Calculated properties

crystal; symmetry; theory; result
InGa4Al3N8; Cm, #8; SevenNet-0 (machine-learned potential); "modulus of rigidity (Hill average) 89.29 GPa; VRH-averaged elastic modulus E 230.1 GPa; ν (Hill average) 0.289; H_V (empirical estimate) 13.48 GPa; aggregate compressional wave velocity V_P 7.625 km/s; shear sound speed (polycrystalline) 4.156 km/s"
indium suboxide; Pn-3m, #224; vdW-DF-C09; "mean density of states in a window of roughly ±0.2 eV centred on E_F 0.562 states/eV per atom; C11 61.45 GPa; C12 42.75 GPa; C44 -12.29 GPa"